Simulation summary

| Crystal | Symmetry | Case | Theory | Remark | Result |
|---|---|---|---|---|---|
| Ba₃AlO₄F | Pnma, orthorhombic | (010) face, terminated by Ba over O, from the bulk band edges | r2SCAN meta-GGA | - | electron affinity -1.37 eV |
| NpCl₃F | C2/m, monoclinic | - | r2SCAN+rVV10 | - | magnetisation 0.30 T |
| InGeSe | R3̄m, rhombohedral | S_Se center, in the growth that favours it most | r2SCAN+rVV10 with HSE06 band edges | - | formation energy with Fermi level in mid gap 0.07 eV |
| zinc-blende BN | - | vacancy-assisted diffusion of substitutional O on N sites, 2+ charge state | HSE06 hybrid DFT | The guest and the vacancy have formal charges of one sign, so they may repel, and be kept together only by the definition | migration barrier (in all three dimensions) 6.91 eV; top of the highest hop in which the guest moves 5.69 eV |